According to DFT-PBEsol, In3NPAs in No. 44 has a frequency of the lowest Γ-point optical mode (negative values denote imaginary frequencies) of 45.55 cm-1.